Computed values

CsCl-type zirconium cobalt (ZrCo) | DFT-r2SCAN | band value of the electronic specific heat coefficient: 2.48 mJ/(mol K²)
LiCeI4 (P2/m) | DFT-HSE06 | calculated smallest valence-to-conduction band separation at the same k-point: 3.11 eV
ZnNiCr4S8 (F-43m) | DFT-r2SCAN | Curie point: 191 K | mean-field critical temperature: 270 K | θCW: -43 K | spin-wave stiffness: 119 meV Å² | micromagnetic exchange stiffness: 1.9 pJ/m
BaLa2PtO5 (P4/mbm), Ba on La's site, in the growth that favours it most | r2SCAN with HSE06 band edges (remark: further charges may be stable) | formation energy E_f of the defect with charge 0 for a Fermi level at the top of the valence band: 0.60 eV | formation energy E_f of the defect with charge -1 for a Fermi level at the top of the valence band: 1.19 eV
CuAsP (P21/c) | GW (G₀W₀@r2SCAN) | calculated band gap: 1.2 eV
Ba2V4Te3O18 (C2/c), on the r2SCAN structure | G₀W₀@PBE | calculated smallest valence-to-conduction band separation at the same k-point: 4.70 eV
CrH2F2 (C2/m) | r2SCAN + spin-orbit coupling | orbital contribution to the Cr magnetic moment with spins oriented along [1 0 0.92]: -0.010 Bohr magnetons
Na4CrIr3S8 (R-3m) | r2SCAN + spin-orbit coupling | magnetocrystalline anisotropy constant: 0.023 MJ/m³ | magnetic anisotropy energy (MAE): 0.040 meV per magnetic atom
Na2Li2IrO4 (C2/m) | DFT-r2SCAN | spin-wave stiffness: 5.3 meV Å²
LaHfAu2Ga2 (P-6m2) | DFT-r2SCAN | principal component of the electric field gradient at the hafnium site: -1.04 ×10²¹ V/m²
Ba8PdAu2P (P2/m) | DFT-r2SCAN | principal component of the electric field gradient at the gold site: -7.95 ×10²¹ V/m² | (Vxx − Vyy)/Vzz at the Au site: 0.86 | Au quadrupolar coupling magnitude: 105 MHz | highest Au NQR frequency: 58.7 MHz
SrSb2F12 (P-1), electron transport | r2SCAN + spin-orbit coupling | Seebeck coefficient (1e+21 cm⁻³ doping, 300 K): -25 μV K⁻¹